DFT results

Calculations on hexagonal TiBaSe3 with r²SCAN+rVV10 yield a ρλ along the worst axis of 131 ×10⁻¹⁶ Ω m². With r2SCAN meta-GGA, we obtain for Zn2Rh5Zr (I4/mmm, tetragonal) a ρλ along the worst axis of 15.9 ×10⁻¹⁶ Ω m². With r2SCAN meta-GGA, we obtain for GaMg2La (Cmcm, orthorhombic) a ρλ along the worst axis of 57.8 ×10⁻¹⁶ Ω m². Calculations on GaAuY2 (Amm2, orthorhombic) with r2SCAN meta-GGA yield a ρλ along the worst axis of 50.7 ×10⁻¹⁶ Ω m². Calculations on GaCu5Y6 (Cmmm, orthorhombic) with r2SCAN meta-GGA yield a ρλ along the worst axis of 20.4 ×10⁻¹⁶ Ω m². With r2SCAN meta-GGA, we obtain for Al2Au6Mn (C2/m, monoclinic) a ρλ along the worst axis of 43.1 ×10⁻¹⁶ Ω m². Calculations on Gd2Sr2Ge2O (I4/mmm, tetragonal) with r2SCAN meta-GGA yield a ρλ along the worst axis of 224 ×10⁻¹⁶ Ω m² and a charge-current spin polarization P_j of 94 %. Calculations on La2MgRh3P4 (P-4m2) with r2SCAN meta-GGA yield a ρλ along the worst axis of 41.3 ×10⁻¹⁶ Ω m². Calculations on SnAg2Y2 (P4/mbm, tetragonal) with r2SCAN meta-GGA yield a ρλ along the worst axis of 38.0 ×10⁻¹⁶ Ω m². Calculations on Al3Sr2Si4 (Cmce, orthorhombic) with r2SCAN meta-GGA yield a ρλ along the worst axis of 56.9 ×10⁻¹⁶ Ω m². Calculations on SnGa3Ag4La2 (P-4m2, tetragonal) with r2SCAN meta-GGA yield a ρλ along the worst axis of 18.6 ×10⁻¹⁶ Ω m². With r²SCAN+rVV10, we obtain for In3Te (Imma, orthorhombic) a ρλ along the worst axis of 23.5 ×10⁻¹⁶ Ω m².